DFT results

Formula	Space group	Theory	Density of states within about 0.4 eV of the Fermi level [states/eV per atom]
ZrTiSi4	C2/m	PBEsol	0.271